First-principles data

- Rb4Sr4AsPBi2 in I4mm: HSEsol calculated smallest direct gap 1.338 eV
- NiAlGa in Amm2: hybrid DFT (HSE06) calculated band gap 0.00 eV
- Ti2NbCoIr2Al6 in Amm2: hybrid DFT (HSE06) density of states within about 0.4 eV of the Fermi level 0.363 states/eV per atom, energy of mixing from Ti3CoIr2Al6 and Nb3CoIr2Al6 in the Cmmm structure -12.58 meV/atom
- HfTiSi in I4/mmm, No. 139: hybrid DFT (HSE06) bulk modulus 147 GPa